## Be₃Cd₄S₈Zn [#7]
r²SCAN+rVV10 results
modulus of elasticity in tension: 83 GPa